Calculated properties

## 1T-hafnium disulphide, Co atom occupying a Hf lattice site (Co_Hf)
r²SCAN+rVV10 results
remark: this charge state isn't settled
Co–S nearest-neighbour bond length for charge -2: 2.50 Å
Δr(Co) from the lattice site, q = -2: 0.00 Å